DFT results

According to LAK on r2SCAN geometries, an O atom (neighbours Zn at 1.96 Å (which has 4 O), Zn at 2.04 Å (4 O), In at 2.14 Å (5 O), In at 2.31 Å (4 O); 5.13 Å from the defect) at an O vacancy holding one H (charge 0; as H on metal; the missing O was bonded to 2 In and 1 Ga; nearest metals Ga at 1.7 Å, In at 2.3 Å, In at 3.3 Å, Ga at 3.5 Å and Zn at 3.7 Å) in a-InGaZnO4 model prepared by cooling at 270 K/ps (remark: a learned potential made the glass; this form is never the stable one in HSE06) has an atomic s spin population ρs in the PAW sphere of 0.009 electrons and a p spin population ρp inside the atom's PAW sphere of 0.071 electrons.